Simulation summary

gas-phase dissociation tBu-dad → (CH3)3CNCH + (CH3)3CNCH, parent molecule: 1,4-di-tert-butyl-1,4-diazabutadiene
functional: ωB97M-V//ωB97X-D3(BJ)
remark: not checked against measurements
BDE at 0 K: 3.80 eV